Simulation summary

Q: What does r²SCAN give for Ni4 Pd4 Rh1 [I4/mmm]?
A: The bulk modulus is 196 GPa.

Q: What does HSE give for chalcopyrite copper indium ditelluride?
A: The calculated widest gap near the Fermi level is 0.987 eV and the calculated gap between filled and empty levels is 0.987 eV.
In the lab, it shows a band gap of 0.95 eV (chalcopyrite, 298 K).

Q: What does PET-MAD-S 1.6 (machine-learned potential) give for V4GaGeC2 [P-6m2]?
A: The bulk modulus is 153 GPa.

Task: estimate the HSE12s result for a (001) slab of Ca1 F6 Sn1 [Fm-3m] (film thickness 4.2 Å).
Answer: calculated band gap 8.28 eV

Task: estimate the WC result for a (100) slab of Nb4 Ru1 [C2/m] (film thickness 12.9 Å).
Answer: density of states within about 0.2 eV of the Fermi level 0.964 states/eV per atom

Q: What does RPA@r2SCAN give for Ba2 O6 Ta1 Zr1 [Fm-3m]?
A: The energy of formation is -3.34 eV/atom.

Task: estimate the BLYP result for Au3 Cu3 In2 [Pmmm].
Answer: density of states within about 0.4 eV of the Fermi level 0.296 states/eV per atom

Task: estimate the r²SCAN result for P substituting for Ru in RuO2 [Pa-3] (1 in 8).
Answer: density of states within about 0.4 eV of the Fermi level 0.586 states/eV per atom

Q: What does r2SCAN+rVV10 give for FrNa2SbS4 [I-42m]?
A: The volume is 30.0 Å³/atom.

Q: What does WC give for the (110) surface of MgTiIrAl [F-43m] (8.8 Å film)?
A: The work function is 3.99 eV.

Q: What does HSE12+SOC give for a (100) slab of O4 Pt1 Ti1 [I41md] (film thickness 9.7 Å) (remark: doubtful: the k-points may have missed a band edge, or a crossing of bands)?
A: The electron affinity is 7.15 eV.

Q: What does GGA-PBEsol give for Pt8 Rh1 [I4/mmm]?
A: The energy of formation is 0.00 eV/atom.

Task: estimate the r²SCAN result for Ag3 Al1 O6 Sc2 [C2/m].
Answer: median energy of the optical transitions 5.716 eV and energy of mixing from AgAlO2 and AgScO2 in the R-3m structure 27.75 meV/atom

Task: estimate the DFT-LDA result for an ultrathin sheet of F8 Ge2 Zr1 [C2/m] (N = 2 layers).
Answer: ionization energy 7.29 eV

Q: What does HISS give for Mg4 Pt2 Y1 [P42/mnm]?
A: The density of states within about 0.4 eV of the Fermi level is 0.406 states/eV per atom.

Q: What does GGA-PBEsol give for a (100) slab of Ni5 Ru4 V4 [I4/m] (film thickness 4.6 Å)?
A: The surface energy is 3.08 J/m2.